Simulation summary

1. gaseous TaCl4(OSiH3), name: tetrachloro(siloxo)tantalum: ωB97X-D3(BJ) zero-point energy EZP 0.958 eV
2. reaction Mo(CH3)Cp2Cl* → MoCp2Cl* + CH3* on Mo(110): RPBE//rev-vdW-DF2 (remark: the barrier may be far too high, as the path may not begin at the reactant's lowest pose; no saddle was found on the path) maximum energy along the proposed reaction path, relative to the adsorbed reactant 0.38 eV
3. InGaZnO4 with an amorphous structure, Ga atom (bonded to 5 O at 1.82 to 2.11 Å), defect-free, quenched sample 5: HSE06 on r2SCAN geometries (remark: such values missed their lab check; a learned potential made the glass) C_Q(⁷¹Ga) -18.8 MHz
4. gas-phase dissociative ionization e⁻ + HfCp(OMe)3 → HfCp(OMe)2⁺ + OCH3 + 2 e⁻: PBE0-D3(BJ)//ωB97X-D3(BJ) (remark: not checked against measurements) 0 K thermochemical limit for the reaction 10.29 eV
5. L10 AuCu in P4/mmm, r2SCAN structure: r2SCAN with spin–orbit coupling + Boltzmann transport with a constant mean free path (remark: the same calculation in r2SCAN missed its lab check; the lattice has imaginary phonons at 295 K in one or more functionals) Hall carrier density at 295 K from the absolute value of the average Hall coefficient 13.6 ×10²² cm⁻³, Hall mobility per nm of mean free path at 295 K 0.557 cm2/V·s
6. ruthenium in P63/mmc, in tension along [10-11], other stresses relaxed: r2SCAN (remark: not checked against measurements) engineering strain corresponding to the ideal tensile strength 10 %
7. amorphous HfO2 with 6.7×10¹⁴ OH/cm², reaction PCl3 → PCl2* + Cl*, 1.19 nm² cell, gas at 10 Pa: transition-state theory on optB88-vdW//r2SCAN+rVV10 (remark: r2SCAN+rVV10 missed its lab check on sticking probabilities; an unconfirmed saddle; one patch of a glass that a learned potential made; other bonds change too; the product can fall back, so it assumes a further step that takes 1 s; with estimated vibrations) log10 of the net rate per site in s⁻¹ at 150 °C, ignoring competing reactions 3.7, log10 of the net rate per site in s⁻¹ at 250 °C, ignoring competing reactions 2.8, log10 of the net rate per site in s⁻¹ at 350 °C, ignoring competing reactions 1.6, log10 of the net rate per site in s⁻¹ at 450 °C, ignoring competing reactions -0.3
8. Si(111) covered by 1 ML H (one per top Si atom), etch step (*Si)2SiF2 + H2O(g) → (*Si)SiF2(OH) + *SiH (H2O breaking the Si-Si back bond; once the site has reacted with 1 HF), 1.15 nm² cell: transition-state theory on ωB97M-V//r2SCAN+rVV10 (remark: r2SCAN+rVV10 missed its lab check on barriers) log10(rate/s⁻¹) per free site, from the gas at 1 Torr and 25 °C -15.6, log10(rate/s⁻¹) per free site, from the gas at 1 Torr and 250 °C -8.0, log10(rate/s⁻¹) per free site, from the gas at 1 Torr and 600 °C -3.7, base-10 logarithm of the forward rate constant in s⁻¹ at 25 °C, with the adsorbed state as the initial state -9.6, base-10 logarithm of the forward rate constant in s⁻¹ at 250 °C, with the adsorbed state as the initial state -0.9
9. twofold-coordinated N with a dangling bond (bonded to two Si) near Si3N4/Al0.25Ga0.75N interfaces on polar Al0.25Ga0.75N faces, 1.8 Å into the amorphous Si3N4 from interface 2, the N face, (000-1), of Al0.25Ga0.75N against Si3N4, total charge 0, reaction: among the atoms of N• + H2, a step that breaks N-H and N-H and forms N-Si, N-H and Si-H: HSE06 (remark: one path at one site in one model; the dangling bond's spin starts on another atom; not checked against measurements) energy of the initial state with respect to the neutral dangling bond plus free H2 -2.20 eV, E(separated products) − E(separated reactants) -0.22 eV
10. TiCl4/h-BN (freestanding monolayer), coverage 0.74 per nm², intact: r2SCAN+rVV10 (remark: not checked against measurements) ΔE_ads (negative means binding) -0.39 eV
11. SiHCH3* → CH3* + SiH* on the Si-terminated ZrSi2(021) surface (c < a < b): optB88-vdW//rev-vdW-DF2 (remark: the same calculation in rev-vdW-DF2 missed its lab check) intrinsic activation energy of the surface step, from the adsorbed reactant 1.49 eV
12. gas-phase dissociative attachment (e + Hf(NCO)4 → NCO + Hf(NCO)3⁻): ωB97M-V//ωB97X-D3(BJ) (remark: not checked against measurements) 0 K thermochemical limit for the reaction 4.09 eV
13. WF6 adsorbed on the hydroxylated bixbyite Y2O3 (111) surface (3.1 bridging OH nm⁻²), coverage 0.52 per nm², intact: r2SCAN+rVV10 (remark: a bond of the surface opens) energy cost of deforming the surface to its adsorbed geometry 5.21 eV, distortion energy of the adsorbate, E_dist,ads 5.17 eV, adsorbate-surface interaction energy relative to the deformed fragments -13.94 eV, E_ads,nl (nonlocal dispersion part of the adsorption energy) -0.41 eV
14. tetragonal (P42/nmc) ZrO2 with Cd on 6.25% of the cation sites and compensating vacancies on 3.12% of the O sites, stress-free, one quasi-random Zr30Cd2O62 cell: LDA (remark: not checked against measurements) orientationally averaged ε∞ 5.52
15. CaSi in Cmcm, 0.2 at.% excess Ca: r2SCAN + transition-state theory with r2SCAN vibrations (remark: this method missed its lab check on diffusion in compounds; uses lower magnetic states in which it wasn't relaxed; a lower path may exist) local Arrhenius slope −kB ∂ln D/∂(1/T) at 300 °C for net-transport, non-tracer D of whole formula units along c 1.46 eV, lg(D∥c/(cm²/s)) for net, non-tracer transport of complete formula units, T = 100 °C -27.3, lg(D∥c/(cm²/s)) for net, non-tracer transport of complete formula units, T = 300 °C -19.6, lg(D∥c/(cm²/s)) for net, non-tracer transport of complete formula units, T = 400 °C -17.8, pre-exponential factor of the net-transport (non-tracer) diffusion coefficient of whole formula units along the c axis 2e-07 cm²/s, activation volume of the effective mass-transport diffusion coefficient of complete formula units, non-tracer, ∥ c -0.77 atomic volumes
16. Lu-doped wurtzite AlN with Lu on 8.33% of cation sites, (0001) film at -2% biaxial strain, one quasi-random Al44Lu4N48 cell: LDA (remark: the same calculation in r2SCAN+rVV10 missed its lab check) ε∞,⊥ 4.69, εzz^∞ (z ∥ c) 4.93
17. the gas-phase dissociation MoH5 → MoH4 + H: B2GP-PLYP-D3(BJ)//ωB97X-D3(BJ) (remark: not checked against measurements) bond cleavage energy at 0 K 2.07 eV
18. SiC in P63mc, As on Si's site at the C core of the basal 30° Shockley partial, 4H polytype, Burgers vector 1/3⟨1-100⟩, line along ⟨11-20⟩, glide plane (0001), core structure: glide set, with its core atoms paired along the line, one defect per 12.3 Å of line: r2SCAN shortest bond length of As at the dislocation core in the +1 charge state 1.87 Å, Loewdin partial charge of the arsenic atom at the dislocation core, for overall defect charge +1 1.18 e, distance r from the core center, most stable site, charge state +1 1.7 Å, ΔV/V (Voronoi) of its most favorable site in the clean core (q = +1) -1.4 %
19. Si–Br bond cleavage by F⁻ in SiH2(SiH3)–Br (a cluster model of halogen-etched silicon) in aqueous solution, 3 further explicit waters, etchant at 1 mol/L, associative path: r2SCAN-D4/SMD//B3LYP-D4 (remark: this method missed its lab check; no saddle was found, so a constrained structure stands in for it) G(TS1) − G(separated reactants) for Si–F formation at 25 °C 29.7 kJ mol⁻¹, Gibbs free energy of TS2 (Si–Br bond cleavage) relative to the separated reactants at 25 °C -5.9 kJ mol⁻¹
20. polar Pca2₁ ZrO2 containing Mg on 3.12% of cation sites together with compensating O-site vacancies on 1.56% of O sites, (001) film at -3% biaxial strain, one quasi-random Zr31MgO63 cell, uniform polarization reversal with the polar and spacer layers swapping roles: r2SCAN+rVV10 volume per cation at the transition state 32.52 Å3, theoretical Eg (at the transition state) 4.16 eV
21. alpha-quartz SiO2 in P3221, As on Si's site next to a vacancy of O, charge 0, spin 1/2, about C1 symmetry: DD-PBE0 on HSE06 geometries net unpaired spin on all arsenic atoms combined 0.17 electrons, net unpaired spin on all oxygen atoms combined 0.28 electrons, net unpaired spin on all silicon atoms combined 0.55 electrons
22. clean Ag(111), ordered monolayer of the thiol C6H6S (R-SH → RS* + ½ H2, R = phenyl), 4.63 molecules per nm², 2 per cell: rev-vdW-DF2 (remark: this kind of calculation missed its lab check; without the metal adatoms that real thiolates bind; such changes were mostly too negative) WF shift vs. uncoated substrate -0.83 eV
23. gaseous Ni(SiH2Cl)(tmeda)Cl, tmeda: tetramethylethylenediamine: PBE0-D3(BJ)//ωB97X-D3(BJ) relative energy of the triplet state (singlet taken as zero) 8.2 kJ mol⁻¹
24. zinc-blende indium arsenide in F-43m, Cl_{As} center, charge +2, no free-carrier scattering: HSE06 (partly with r2SCAN force constants) + T-matrix and Boltzmann transport (remark: the same calculation in r2SCAN missed its lab check on dopants that give free carriers; the defect's scattering is probably a little low) lattice contribution to the thermal conductivity at 300 K with 1 × 10¹⁷ defects per cm³ 27.1 W m-1 K-1, κ_lat(300 K) at a defect concentration of 1×10¹⁸ cm⁻³ 25.7 W m-1 K-1, phononic thermal conductivity at 300 K with 1 × 10¹⁹ defects per cubic centimetre 19.8 W m-1 K-1, phononic thermal conductivity at 300 K with 1 × 10²⁰ defects per cubic centimeter 10.5 W m-1 K-1, phonon heat conductivity for 1 × 10²¹ defects per cubic centimeter at 300 K 4.32 W m-1 K-1
25. monoclinic zirconia in P21/c, Fe_{i} center, with the pure elements as reservoirs: rev-vdW-DF2 with HSE06 band edges (remark: a lower state may be missing; not checked against measurements) formation energy (EF = Eg/2) 1.74 eV, ground-state defect charge for EF − EV = Eg/2 2 e
26. amorphous Al2O3 with 7.2×10¹⁴ OH/cm², tetraisopropoxohafnium adsorbed, 2.22 nm² cell: optB88-vdW//r2SCAN+rVV10 (remark: not checked against measurements; includes a surface proton's move; one patch of a glass that a learned potential made; the slab has a lower form) molecular ΔE_ads (negative for binding) -2.82 eV
27. amorphous In-Zn oxide (In:Zn = 2:1), In atom (bonded to 6 O; 3.94 Å from the defect) at interstitial H (charge +1; as a hydroxyl; nearest metals In at 2.6 Å, Zn at 2.6 Å, In at 2.7 Å, In at 3.1 Å and In at 3.2 Å): LAK on r2SCAN geometries (remark: such values missed their lab check, which had only other elements; a learned potential made the glass; includes a lasting rearrangement of the glass; the sign means little, as η is near 1) ¹¹⁵In quadrupole coupling C_Q (eQV_zz/h) -179 MHz
28. (111)-oriented nickel monoaluminide surface in Pm-3m, outer planes as cut: Ni/Al/Ni/Al at depths of 0.0/0.8/1.7/2.5 Å: r2SCAN+rVV10//rev-vdW-DF2 (remark: not checked against measurements) surface energy (at mid-range chemical potentials) 2.70 J m⁻²
29. XeF2 adsorbed on a freestanding MoS2 monolayer with one S vacancy per 16 top-layer S sites, coverage 0.72 per nm², intact: HSE06-D3//r2SCAN+rVV10 (remark: not checked against measurements; at best metastable, as a reacted form is lower in r2SCAN+rVV10) ΔE_ads (negative means binding) -0.44 eV
30. polar Pca2₁ Hf0.5Zr0.5O2 containing Sr on 3.12% of cation sites together with compensating O-site vacancies on 1.56% of O sites, (111) film at -2% biaxial strain, one quasi-random Zr16Hf15SrO63 cell: LDA (remark: not checked against measurements) tr(ε^S)/3 (static, relative) 22.3, κ along the surface normal of the film (static, fixed strain) 23.6, orientationally averaged ε∞ 5.29, low-frequency dielectric constant along [100], the long axis, at constant strain 19.3, ε22(0), electronic plus ionic, at fixed strain 23.2, static relative permittivity εr along the polar c-axis at constant strain 24.5
31. aqueous GeF3-SnH3 + HF reaction (Ge–Sn cleavage, GeSn cluster model), 3 further explicit waters, etchant at 1 mol/L, associative path: ωB97M-V/SMD//B3LYP-D4 (remark: this method missed its lab check; in ωB97M-V/SMD it lies below a neighboring minimum, so is no barrier from that side) fourth transition-state free energy with respect to infinitely separated reactants (hydrogen transfer, 25 °C) 173.6 kJ mol⁻¹, ΔG (separated reactants → TS5, H transfer, T = 25 °C) 167.7 kJ mol⁻¹
32. NH2/NH-terminated amorphous Si3N4 (4.3 NH2/nm², 4.3 NH/nm²), tetraisopropoxohafnium adsorbed on a full inhibitor layer of acetic acid (bound by AcOH + NH2* → C2H3O2* + NH3; 4.3 per nm²), 1.16 nm² cell, gas at 10 Pa: transition-state theory on rev-vdW-DF2//r2SCAN+rVV10 (remark: not checked against measurements; crowded by its periodic images; one patch of a glass that a learned potential made; the slab has a lower form; with estimated vibrations) common logarithm of the fraction of sites occupied by the intact molecule at equilibrium at 250 °C, disregarding reactions -11.8